Calculated properties

Lu3O7Ru (space group Amm2) / r2SCAN / largest spin moment within a sphere: 1.51 μB / best other order less best altermagnet: -0.2 meV per magnetic atom
KCaBeBr5 (space group C2/c) / r2SCAN / r2SCAN gap without the coupling: 5.35 eV
C4H8AgFN8 (space group P-1) / r2SCAN+rVV10 / distance to the next valence band: 0.27 eV
InTe3TlYb (space group Cmcm) / r2SCAN+rVV10 / site moments (Yb): 0.08 μB
Cl6KMgRh (space group P312) / r2SCAN+rVV10 / nearest neighbours (Rh–Cl): 2.35 Å / nearest neighbours (Mg–Cl): 2.49 Å / nearest neighbours (K–Cl): 3.07 Å
La2CuCoO6 (space group R-3) / r2SCAN+U / electron mass (in the ab plane): 1.6 m_e / electron mass (along c): 1.2 m_e
Ca2MnN3 (space group C2/c) / r2SCAN / magnetic moment: 0.00 μB/atom
Br2ORb4 (space group I4/mmm) / r2SCAN+rVV10 / quadrupole coupling size (Br): 18.6 MHz / highest NQR line (Br): 9.30 MHz
CoHf4P (space group P4/mcc) / r2SCAN / electrons per atom (filled shells, Hf 5d): 3.1 / band centre from the Fermi level (filled shells, Hf 5d): -1.91 eV / electrons per atom (filled shells, Co 3d): 7.9 / band centre from the Fermi level (filled shells, Co 3d): -1.92 eV / electrons per atom (filled shells, P 3p): 3.6 / band centre from the Fermi level (filled shells, P 3p): -4.44 eV
Ga2Ta2V (space group P4/mbm) / r2SCAN / states at the Fermi level per eV per atom of its element (Ta 5d): 0.40 / states at the Fermi level per eV per atom of its element (V 3d): 0.89 / states at the Fermi level per eV per atom of its element (Ga 4s): 0.004 / states at the Fermi level per eV per atom of its element (Ga 4p): 0.078
La2O2OsP2Pt (space group P-4m2) / r2SCAN / volume: 17.5 Å³/atom
As3LaMg3 (space group R-3) / HSE06 / theoretical band gap: 1.62 eV
YBO3 (yttrium orthoborate) (space group Ama2) / r2SCAN / theoretical least direct gap: 5.66 eV
Nd2O2Se (neodymium oxyselenide) (space group P-3m1) / r2SCAN shifted to the HSE06 gap / refractive index at long wavelengths: 2.26 / electronic permittivity: 5.09 / refractive index at 589 nm: 2.34 / birefringence at long wavelengths: 0.034 / birefringence at 589 nm: 0.035 / Abbe number: 22
Bi2RuY6 (space group P-62m) / r2SCAN+rVV10 / density: 6.94 g/cm³
Al2MgPd9 (space group P4/mmm) / r2SCAN / quadrupole coupling size (Al): 0.586 MHz / highest NQR line (Al): 0.176 MHz
HfIn5Mn (space group P4/mmm) / r2SCAN / electrons per atom (filled shells, In 5p): 2.1 / band centre from the Fermi level (filled shells, In 5p): -3.70 eV
CaF4Pd (space group I-4m2) / HSE06 / theoretical band gap: 4.01 eV
B6ScTi2 (space group P6/mmm) / r2SCAN / elastic constant (C11): 630 GPa / elastic constant (C12): 51.1 GPa / elastic constant (C13): 86.0 GPa / elastic constant (C33): 441 GPa / elastic constant (C44): 241 GPa
GeIrNiO6 (space group P-31c) / r2SCAN+U / mean Bader basin volume (Ni): 9.1 Å³ / mean Bader basin volume (Ge): 6.0 Å³ / mean Bader basin volume (Ir): 10.6 Å³ / mean Bader basin volume (O): 11.2 Å³
Ag2Y2Zn3 (space group C2/m) / r2SCAN / elastic constant (C11): 114 GPa / elastic constant (C12): 63.0 GPa / elastic constant (C13): 58.8 GPa / elastic constant (C22): 135 GPa / elastic constant (C23): 52.3 GPa / elastic constant (C33): 128 GPa
NiSb7Zr3 (space group Pnma) / r2SCAN / unscreened plasma energy of free electrons: 2.04 eV / least unscreened plasma energy over polarisations: 0.82 eV / lowest plasmon: 16.95 eV / sunlight absorbed by an opaque piece: 44 % / daylight through a 10 nm film: 18 % / width of hyperbolic range: 0.00 eV
Zn4GaAl7 (space group P-3m1) / r2SCAN / unscreened plasma energy of free electrons: 9.99 eV / least unscreened plasma energy over polarisations: 9.79 eV / lowest plasmon: 14.94 eV / plasmonic quality −ε1/ε2 at 633 nm: 1.4 / sunlight absorbed by an opaque piece: 11 % / daylight through a 10 nm film: 8 %
B4HoNi (space group I4/mmm) / r2SCAN / elastic constant (C11): 410 GPa / elastic constant (C12): 113 GPa / elastic constant (C13): 63.7 GPa / elastic constant (C33): 503 GPa / elastic constant (C44): 125 GPa / elastic constant (C66): 146 GPa
Fe3Rh4V (space group Pmma) / r2SCAN / field gradient Vzz (V): -2.50 ×10²¹ V/m² / field gradient's asymmetry (V): 0.04 / quadrupole coupling size (V): 3.14 MHz / highest NQR line (V): 0.673 MHz
AgSc2Zn6 (space group P6/mmm) / r2SCAN / nearest neighbours (Zn–Zn): 2.48 Å / nearest neighbours (Ag–Zn): 2.91 Å / nearest neighbours (Sc–Zn): 2.94 Å
AuLa3N (space group Cmcm) / r2SCAN+rVV10 / permittivity at 633 nm (ε1): -3.1 / permittivity at 633 nm (ε2): 12
CaCu2Ge2Mg2 (space group R-3m) / r2SCAN / quadrupole coupling size (Mg): 2.40 MHz / highest NQR line (Mg): 0.721 MHz / field gradient Vzz (Cu): 5.50 ×10²¹ V/m² / field gradient's asymmetry (Cu): 0.00 / quadrupole coupling size (Cu): 29.3 MHz / highest NQR line (Cu): 14.6 MHz
CoGe2Ti (space group Pbam) / r2SCAN / elastic constant (C44): 76.4 GPa / elastic constant (C55): 96.1 GPa / elastic constant (C66): 78.4 GPa
Mg24Tb5 (space group I-43m) / r2SCAN / formation energy: -0.06 eV/atom
F5Fr3Pd (space group P4/mbm) / HSE06 / theoretical band gap: 4.68 eV
AgO6P2 (space group Cmcm) / HSE06 / theoretical band gap: 2.42 eV